First-principles data

PBEsol ΔSCF on r2SCAN+rVV10 geometries predicts that an Al atom (in AlCl2; bonded to 2 Cl, and to 3 O of the surface) of reacted AlCl3 (split into AlCl2 (on Hf and O) and Cl (on Hf)) on hydroxylated (001) surface of monoclinic HfO2 with 7.6 bridging OH groups per nm² (areal coverage of 0.95 per square nanometer) (remark: not checked against measurements; other products may be lower) has a core-level Al 2p3/2 binding-energy shift (relative to Al bonded to 3 Cl in gaseous AlCl3) of -3.03 eV. RPBE ΔSCF on r2SCAN+rVV10 geometries gives an Al atom (in CH3AlCl; bonded to C and Cl, and to N and Ti of the surface) of the adsorbed product of the step AlMe2Cl → AlMeCl* + Me* on clean TiN(100) (areal coverage of 0.86 per square nanometer) (remark: not checked against measurements; the program warned about the relaxation's electronic state; the product may have lower forms) a core-level Al 2p3/2 binding-energy shift (relative to Al bonded to 2 C and Cl in gaseous AlMe2Cl, after adding the adsorbate-free surface's work function) of -4.76 eV. r2SCAN ΔSCF on r2SCAN+rVV10 geometries gives a surface Al atom (bonded to 3 O, and to Cl of the adsorbate; 0.2 Å below the adsorbate-free surface's top heavy atom) beside intact adsorbed BCl3 on bare amorphous Al2O3 (coverage 0.90 per nm²) (remark: its lab check passed, but had no case like this; one small patch, and a learned potential made the glass; at best metastable, as a reacted form is lower; a bond of the surface opens) a core-level Al 2p3/2 binding-energy shift (relative to the substrate's own line) of -0.54 eV, an initial-state part of the Al 2p3/2 shift (relative to the substrate's own line) of -0.80 eV and a final-state (screening) part of the Al 2p3/2 shift (relative to the substrate's own line) of 0.26 eV. HSE06 ΔSCF on r2SCAN+rVV10 geometries predicts that an Al atom (bonded to 3 Cl, and to O of the surface) of intact adsorbed AlCl3 on clean (101) face of TiO2 in the anatase structure (areal coverage of 0.86 per square nanometer) (remark: not checked against measurements) has a core-level Al 2p3/2 binding-energy shift (relative to Al bonded to 3 Cl in gaseous AlCl3) of -2.44 eV. PBEsol ΔSCF on r2SCAN+rVV10 geometries gives an Al atom (in AlCl2; bonded to 2 Cl, and to 3 O of the surface) of the adsorbed product of the step O-H* + AlCl3 → O-AlCl2* + HCl on hydroxyl-covered β-Ga2O3(010) slab with 5.8 terminal and 5.8 bridging OH per nm² of surface (areal coverage of 0.73 per square nanometer) (remark: not checked against measurements; the product may have lower forms) a core-level Al 2p3/2 binding-energy shift (relative to Al bonded to 3 Cl in gaseous AlCl3) of -2.87 eV. r2SCAN ΔSCF on r2SCAN+rVV10 geometries predicts that a surface Al atom (bonded to 3 N, and to N of the adsorbate; 1.8 Å below the adsorbate-free surface's top heavy atom) beside intact adsorbed NH3 on AlN(0001) with 0.75 F per top-layer Al atom (areal coverage of 1.00 per square nanometer) (remark: its lab check passed, but had no case like this; the slab has an unscreened polarization field; the slab's own field lowers the top's lines by roughly 0.55 eV against the substrate's; a bond of the surface opens) has a core-level Al 2p3/2 binding-energy shift (relative to the substrate's own line) of 0.03 eV and an initial-state part of the Al 2p3/2 shift (relative to the substrate's own line) of -0.23 eV. r2SCAN ΔSCF on r2SCAN+rVV10 geometries gives an Al atom (in CH3Al; bonded to C, and to 2 N and Ga of the surface) of reacted AlMe3 (split into CH3Al (on Ga and N) and 2 × CH3 (on Ga)) on clean GaN(10-10) (areal coverage of 1.01 per square nanometer) (remark: not checked against measurements; other products may be lower) a core-level Al 2p3/2 binding-energy shift (relative to Al bonded to 3 C in gaseous AlMe3) of -0.12 eV, an initial-state part of the Al 2p3/2 shift (relative to Al bonded to 3 C in gaseous AlMe3) of 1.74 eV and a final-state (screening) part of the Al 2p3/2 shift (relative to Al bonded to 3 C in gaseous AlMe3) of -1.86 eV. r2SCAN ΔSCF on r2SCAN+rVV10 geometries predicts that an Al atom (bonded to 2 C and Cl, and to F of the surface) of intact adsorbed AlMe2Cl on Si(100)-(2×1), with one F on each dimer atom (coverage 0.85 per nm²) (remark: not checked against measurements; at best metastable, as a reacted form is lower) has a core-level Al 2p3/2 binding-energy shift (relative to Al bonded to 2 C and Cl in gaseous AlMe2Cl) of -0.91 eV, an initial-state part of the Al 2p3/2 shift (relative to Al bonded to 2 C and Cl in gaseous AlMe2Cl) of 0.53 eV and a final-state (screening) part of the Al 2p3/2 shift (relative to Al bonded to 2 C and Cl in gaseous AlMe2Cl) of -1.44 eV.